Simulation summary

Crystal  Symmetry  System  Theory  Remark  Result
tellurium-I  -  Pt<sub>i</sub> defect  DD-RSH-CAM  a lower state may be missing; a further charge may be stable; this method missed its lab check  sole stable charge state 0.00 e
monoclinic zirconia  P2<sub>1</sub>/c  (Ca<sub>Zr</sub>–F<sub>O</sub>) defect complex, charge 0, spin 1/2, on the O site with 3 Zr at a mean 2.09 Å, about C1 symmetry  HSE06  this charge is never the stable one  spin population summed over all Ca atoms 0.01 electrons; spin population summed over all F atoms 0.00 electrons; spin population summed over all O atoms 1.01 electrons; spin population summed over all Zr atoms -0.03 electrons
zirconium silicate  I4<sub>1</sub>/amd  (F<sub>O</sub>–N<sub>O</sub>) defect complex, charge +1, spin 1/2, about Cs symmetry  DD-PBE0 on HSE06 geometries  -  spin population summed over all F atoms 0.00 electrons; spin population summed over all N atoms 0.88 electrons; spin population summed over all O atoms 0.13 electrons; spin population summed over all Si atoms 0.01 electrons; spin population summed over all Zr atoms -0.02 electrons
cubic diamond (carbon)  -  (Mg<sub>C</sub>–N<sub>C</sub>) defect complex, in its lowest form at each charge  HSE06  -  (+1/0) defect level above the top of the valence band 1.31 eV; pressure dependence of the (+1/0) level above E<sub>V</sub>, d(E<sub>T</sub> − E<sub>V</sub>)/dP 0 meV/GPa; pressure coefficient of E<sub>C</sub> − ε(+1/0) 5 meV/GPa
2×1-reconstructed Si(100) slab with both atoms of every dimer singly H-terminated  -  Ni atom (in C5H7NiO2; bonded to 2 O, and to 2 Si of the surface) of the adsorbed product of the step Si-H* + Ni(acac)2 → Si-Ni(acac)* + Hacac, coverage 0.85 per nm²  PBEsol ΔSCF on r²SCAN+rVV10 geometries  not checked against measurements; the product may have lower forms; less sure for a transition metal in a compound  core-level Ni 2p3/2 binding-energy shift (relative to Ni bonded to 4 O in gaseous Ni(acac)2) -2.38 eV
initially clean a-HfO<sub>2</sub> carrying 7.5 HBr per square nanometre  -  recoil ejection of HfBr3 from the surface, kick along the outward normal to the group HfBr3 as a whole, which has 2 Hf-Br and 1 Hf-O bonds to the surface and whose Hf lies 1.29 Å below the highest atom, 1.19 nm² cell at 0 K, one trajectory after a recoil of 3.584 eV  r²SCAN molecular dynamics  may be off, as the trajectory didn't conserve energy well; a learned potential made the glass  change in potential energy ΔU at t = 41.8 fs 0.64 eV; change in potential energy ΔU at t = 91.3 fs 1.53 eV; change in potential energy ΔU at t = 154.3 fs 2.00 eV; change in potential energy ΔU at t = 235.3 fs 2.06 eV; change in potential energy ΔU at t = 329.8 fs 2.39 eV; change in potential energy ΔU at t = 424.3 fs 1.84 eV
the gas-phase oxidative addition Rh(EtCp) + HF → RhH(EtCp)F  -  -  PW6B95-D3(BJ)//ωB97X-D3(BJ)  the same calculation in ωB97M-V missed its lab check on transition metals' reaction enthalpies  H(products) − H(reactants) at 298 K -114.6 kJ mol⁻¹
shorted MIM capacitor with a wurtzite Al<sub>0.67</sub>Sc<sub>0.33</sub>N(0001) dielectric and Pt(111) electrodes  -  8 cation planes thick, ordered alloy with zigzag chains of the rarer cation, fcc Pt strained to fit the film, abrupt single-domain model, with Al in place of the metal of the electrode's first plane at its top interface, polarized toward the top interface  RPBE on r²SCAN+rVV10 geometries  the same calculation in HSE06 missed its lab check; an electrode reconstructed  E<sub>C</sub> − E<sub>F</sub> at the interface that the polarisation points away from 1.56 eV; Φ<sub>n</sub> (P pointing toward the interface) 1.22 eV; hole barrier height for polarization directed away from the interface 1.30 eV; hole injection barrier at the electrode to which the polarization points 1.64 eV